Simulation summary

rSCAN gives cubic trichromium silicide (#223) (-2.4% biaxial strain in the (110) plane) a density of electronic states g(E) within roughly 0.2 eV on either side of the Fermi level of 0.635 states/eV per atom. DFT (PBEsol) gives orthorhombic NbNi2 (#63) a density of electronic states g(E) within roughly 0.2 eV on either side of the Fermi level of 0.700 states/eV per atom, a Hill-averaged shear modulus G_H of 64.84 GPa, a Hill-averaged Young's modulus of 176.9 GPa, a directionally averaged bare plasma frequency of 4.045 eV, a ρ × λ (directional average) of 12.16 10⁻¹⁶ Ω m² and a ν_VRH of 0.364. AM05 predicts that tetragonal Ti3Ni2Ga (#123) has a density of electronic states g(E) within roughly 0.2 eV on either side of the Fermi level of 1.092 states/eV per atom. r2SCAN+SOC gives cubic Nb2Ru6B (#225) a density of electronic states g(E) within roughly 0.2 eV on either side of the Fermi level of 0.614 states/eV per atom. r2SCAN+SOC gives tetragonal Ti4AlGe (#97) a density of electronic states g(E) within roughly 0.2 eV on either side of the Fermi level of 0.727 states/eV per atom. r2SCAN meta-GGA gives tetragonal ZrTiPd (#129) (-1.6% biaxial strain in the (001) plane) a density of electronic states g(E) within roughly 0.2 eV on either side of the Fermi level of 0.898 states/eV per atom, an E_strain of 2.960 meV/atom and an avg. in-plane stress (+ = tension) of -0.882 GPa. DFT (PBEsol) gives ScZrAu6 (P4/mmm) a density of electronic states g(E) within roughly 0.2 eV on either side of the Fermi level of 0.870 states/eV per atom. HSE06 hybrid DFT gives tetragonal Zn3Sc2Os (#123) (on the lattice of Mg3Sc2Os) a density of electronic states g(E) within roughly 0.2 eV on either side of the Fermi level of 0.354 states/eV per atom. HSE06 hybrid DFT gives Zn4Si (Cmmm) a density of electronic states g(E) within roughly 0.2 eV on either side of the Fermi level of 0.257 states/eV per atom. OFR2 predicts that tetragonal Pd2AuZn3 (#123) (at 5 GPa) has a density of electronic states g(E) within roughly 0.2 eV on either side of the Fermi level of 0.265 states/eV per atom. DFT (PBEsol) predicts that CuInBi (P63mc) (on the lattice of AuInBi) has a density of electronic states g(E) within roughly 0.2 eV on either side of the Fermi level of 0.513 states/eV per atom. SOGGA predicts that orthorhombic Nb2VB4 (#71) has a density of electronic states g(E) within roughly 0.2 eV on either side of the Fermi level of 0.365 states/eV per atom. r2SCAN+SOC predicts that rhombohedral YTiN2 (#166) has a density of electronic states g(E) within roughly 0.2 eV on either side of the Fermi level of 0.324 states/eV per atom and an average Fermi velocity of 5.823 10⁵ m/s. OFR2 predicts that hexagonal VFeP (#194) has a density of electronic states g(E) within roughly 0.2 eV on either side of the Fermi level of 1.081 states/eV per atom. MS2 gives cubic ZnLi3 (#221) a density of electronic states g(E) within roughly 0.2 eV on either side of the Fermi level of 0.389 states/eV per atom and an average Fermi velocity of 7.985 10⁵ m/s. r2SCAN meta-GGA predicts that rhombohedral Ta4Mo (#166) has a density of electronic states g(E) within roughly 0.2 eV on either side of the Fermi level of 1.003 states/eV per atom. r2SCAN meta-GGA gives hexagonal Mo3N (#182) (on the lattice of Ti3N) a density of electronic states g(E) within roughly 0.2 eV on either side of the Fermi level of 0.673 states/eV per atom. MS0 predicts that tetragonal LaAu2Pb2 (#139) has a density of electronic states g(E) within roughly 0.2 eV on either side of the Fermi level of 0.343 states/eV per atom. AM05 predicts that orthorhombic Sc2HfRu3Si3 (#38) has a density of electronic states g(E) within roughly 0.2 eV on either side of the Fermi level of 0.359 states/eV per atom. r2SCAN+rVV10 gives monoclinic Sn2Cd2STe2Se (#6) (on the lattice of Sn2Ge2STe2Se) a density of electronic states g(E) within roughly 0.2 eV on either side of the Fermi level of 0.093 states/eV per atom. r2SCAN meta-GGA predicts that tetragonal RhIr2Mg3 (#123) has a density of electronic states g(E) within roughly 0.2 eV on either side of the Fermi level of 0.652 states/eV per atom. TPSS predicts that orthorhombic Ca2Pt2Ga (#71) has a density of electronic states g(E) within roughly 0.2 eV on either side of the Fermi level of 0.426 states/eV per atom. MS-B86bl gives Hf2NbSe6 (R-3) a density of electronic states g(E) within roughly 0.2 eV on either side of the Fermi level of 0.457 states/eV per atom. DFT (PBEsol) predicts that rhombohedral Ca2CuAl3 (#166) has a density of electronic states g(E) within roughly 0.2 eV on either side of the Fermi level of 0.509 states/eV per atom, a Hill-averaged shear modulus G_H of 46.19 GPa, a Hill-averaged Young's modulus of 111.5 GPa, a C11 of 128.9 GPa, a C12 of 33.60 GPa and a C13 of 29.02 GPa. rMS-RPBEl predicts that Nb3V2Cr (Cmmm) (+3.6% biaxial strain in the (001) plane, other dimensions held) (remark: doubtful: it relaxed to a cell whose proportions differ from the given one's by over 8%) has a density of electronic states g(E) within roughly 0.2 eV on either side of the Fermi level of 1.626 states/eV per atom, an E_strain of 46.04 meV/atom and an avg. in-plane stress (+ = tension) of 12.42 GPa. DFT (PBEsol) predicts that trigonal AuPt2 (#164) has a density of electronic states g(E) within roughly 0.2 eV on either side of the Fermi level of 1.188 states/eV per atom, an average Fermi velocity of 4.147 10⁵ m/s, a Hill-averaged shear modulus G_H of 52.91 GPa, a Hill-averaged Young's modulus of 148.2 GPa, a C11 of 360.6 GPa and a C12 of 204.4 GPa. DFT (PBEsol) gives orthorhombic Ag2In (#63) (+0.75% biaxial strain in the (001) plane) a density of electronic states g(E) within roughly 0.2 eV on either side of the Fermi level of 0.268 states/eV per atom, an E_strain of 0.856 meV/atom and an avg. in-plane stress (+ = tension) of 0.962 GPa. WC gives orthorhombic platinum diselenide (#58) a density of electronic states g(E) within roughly 0.2 eV on either side of the Fermi level of 0.523 states/eV per atom. PBEsol+D3(BJ) predicts that tetragonal Ba2C (#129) has a density of electronic states g(E) within roughly 0.2 eV on either side of the Fermi level of 1.266 states/eV per atom. TPSS predicts that CdHgSe2 (R3m) has a density of electronic states g(E) within roughly 0.2 eV on either side of the Fermi level of 0.226 states/eV per atom and an average Fermi velocity of 1.841 10⁵ m/s. HISS+SOC predicts that SrCuSi (P-6m2) (on the lattice of SrGaSi) has a density of electronic states g(E) within roughly 0.2 eV on either side of the Fermi level of 0.471 states/eV per atom and an average Fermi velocity of 6.113 10⁵ m/s. DFT (PBEsol) predicts that Ir2AlGa (Fm-3m) (on the lattice of Ir2ZnGa) has a density of electronic states g(E) within roughly 0.2 eV on either side of the Fermi level of 0.419 states/eV per atom, an average Fermi velocity of 3.647 10⁵ m/s, a directionally averaged bare plasma frequency of 4.677 eV and a ρ × λ (directional average) of 19.34 10⁻¹⁶ Ω m².